Simulation summary

Calculations on a sheet of ScNbN2Br2 in Pmm2 (2 layers) with PBE+D3(BJ) yield a cleavage energy E_cl of 0.32 J m⁻².
With PBE+D3(BJ), we obtain for a two-dimensional (2D) nanosheet of monoclinic SnSSe in C2/m, no. 12 (2 layers) a cleavage energy E_cl of 0.35 J m⁻².
With r2SCAN+rVV10, we obtain for a sheet of PbSeO3 in P21/m (1 layer) a cleavage energy E_cl of 0.72 J m⁻².
Calculations on a two-dimensional (2D) nanosheet of trigonal TiSTe in P3m1, no. 156 (2 layers) with PBE+D3(BJ) yield a cleavage energy E_cl of 0.57 J m⁻².
Calculations on a sheet of PbSe in Cmcm (1 layer) with rev-vdW-DF2 yield a cleavage energy E_cl of 0.43 J m⁻².
Calculations on a two-dimensional (2D) nanosheet of trigonal MoSeTe in P3m1, no. 156 (2 layers) with PBE+D3(BJ) yield a cleavage energy E_cl of 0.62 J m⁻².
Calculations on a sheet of Ga2TeSe in R3m (2 layers) with r2SCAN+D3(BJ) yield a cleavage energy E_cl of 0.28 J m⁻².
Calculations on a two-dimensional (2D) nanosheet of monoclinic Zr3S4Se2 in C2/m, no. 12 (1 layer) with DFT (LDA) yield a cleavage energy E_cl of 0.26 J m⁻².
With PBE+D3(BJ), we obtain for a two-dimensional (2D) nanosheet of monoclinic SnGeSe4 in P2/m, no. 10 (2 layers) a cleavage energy E_cl of 0.38 J m⁻².
With rev-vdW-DF2, we obtain for a two-dimensional (2D) nanosheet of tetragonal PbSnO2 in P4mm, no. 99 (3 layers) a cleavage energy E_cl of 0.66 J m⁻².
Calculations on a two-dimensional (2D) nanosheet of monoclinic NbWS2Se2 in Cm, no. 8 (1 layer) with PBE+D3(BJ) yield a cleavage energy E_cl of 0.61 J m⁻².
Calculations on a two-dimensional (2D) nanosheet of rhombohedral Bi2SSeTe in R3m, no. 160 (2 layers) with PBE+D3(BJ) yield a cleavage energy E_cl of 0.45 J m⁻².
Calculations on a two-dimensional (2D) nanosheet of monoclinic HfZrSe2Te2 in Cm, no. 8 (2 layers) with PBE+D3(BJ) yield a cleavage energy E_cl of 0.49 J m⁻².
Calculations on a sheet of BiSbSe2Te in R3m (2 layers) with PBE+D3(BJ) yield a cleavage energy E_cl of 0.43 J m⁻².
Calculations on a two-dimensional (2D) nanosheet of rhombohedral CNH6F in R3m, no. 160 (2 layers) with PBE+D3(BJ) yield a cleavage energy E_cl of 0.43 J m⁻².
Calculations on a two-dimensional (2D) nanosheet of hexagonal InGaTe2 in P63mc, no. 186 (2 layers) with PBE+D3(BJ) yield a cleavage energy E_cl of 0.31 J m⁻².
With rev-vdW-DF2, we obtain for a two-dimensional (2D) nanosheet of trigonal ZrSSe in P3m1, no. 156 (3 layers) a cleavage energy E_cl of 0.34 J m⁻².
With PBE+D3(BJ), we obtain for a two-dimensional (2D) nanosheet of monoclinic InSb3Se2Te4 in Pm, no. 6 (2 layers) a cleavage energy E_cl of 0.50 J m⁻².
With DFT (LDA), we obtain for a sheet of Al2SeS in P3m1 (2 layers) a cleavage energy E_cl of 0.13 J m⁻².
With PBE+D3(BJ), we obtain for a two-dimensional (2D) nanosheet of monoclinic Zr2TiSSe5 in Cm, no. 8 (1 layer) a cleavage energy E_cl of 0.47 J m⁻².
With PBE+D3(BJ), we obtain for a two-dimensional (2D) nanosheet of trigonal NbSSe in P3m1, no. 156 (4 layers) a cleavage energy E_cl of 0.66 J m⁻².
With PBE+D3(BJ), we obtain for a sheet of HfZrSn2S8 in Pm (2 layers) a cleavage energy E_cl of 0.37 J m⁻².
With PBE+D3(BJ), we obtain for a two-dimensional (2D) nanosheet of rhombohedral PbZnSe2 in R3m, no. 160 (2 layers) a cleavage energy E_cl of 0.34 J m⁻².
With r2SCAN+D3(BJ), we obtain for a two-dimensional (2D) nanosheet of tetragonal LiOH in P4/nmm, no. 129 (3 layers) a cleavage energy E_cl of 0.46 J m⁻².
Calculations on a two-dimensional (2D) nanosheet of monoclinic HfSnS2Se2 in P2/m, no. 10 (1 layer) with PBE+D3(BJ) yield a cleavage energy E_cl of 0.36 J m⁻².
With r2SCAN+D3(BJ), we obtain for a two-dimensional (2D) nanosheet of monoclinic Sn2S3Se in Cm, no. 8 (3 layers) a cleavage energy E_cl of 0.30 J m⁻².
Calculations on a sheet of InS in P63/mmc (3 layers) with rev-vdW-DF2 yield a cleavage energy E_cl of 0.26 J m⁻².
Calculations on a sheet of Sb4Se3Te3 in Cm (2 layers) with DFT (LDA) yield a cleavage energy E_cl of 0.27 J m⁻².
With PBE+D3(BJ), we obtain for a sheet of 3R-MoSe2 in R3m (3 layers) a cleavage energy E_cl of 0.58 J m⁻².
With PBE+D3(BJ), we obtain for a sheet of InSbTe3 in R3m (3 layers) a cleavage energy E_cl of 0.49 J m⁻².
With r2SCAN+rVV10, we obtain for a sheet of C in R-3m (3 layers) a cleavage energy E_cl of 0.39 J m⁻².
With PBE+D3(BJ), we obtain for a two-dimensional (2D) nanosheet of monoclinic Ti2Sn2S7Se in Cm, no. 8 (1 layer) a cleavage energy E_cl of 0.40 J m⁻².